Computed values

| Formula | Space group | Theory | Result |
|---|---|---|---|
| LaMnSbO6 | P312, No. 149 | r2SCAN+U | net magnetic moment 0.0 μB per atom |
| Zr4C3O2 | R-3m, No. 166 | r2SCAN | density 6.37 g/cm³; energy above competing phases 100 meV/atom; cohesive energy 7.51 eV/atom; states at Fermi level 0.09 per eV per atom |
| CsTa2WS6(0001) slab | P63/mcm, No. 193 | r2SCAN | work function 1.7 eV |
| Cu2MgSiTeSe3 | Cm | r2SCAN+rVV10 | net magnetic moment 0.0 μB per atom |